- MoMgBaF7 in P21/c: r2SCAN+U electrons per atom (filled shells, Ba 5p) 6.0, band centre from the valence band top (filled shells, Ba 5p) -10.90 eV, electrons per atom (filled shells, Mo 4d) 3.8, band centre from the valence band top (filled shells, Mo 4d) -2.33 eV, electrons per atom (filled shells, F 2p) 5.7, band centre from the valence band top (filled shells, F 2p) -4.09 eV
- AlZn3Pt4Y2 in P-4m2: r²SCAN calculated band gap 0.0 eV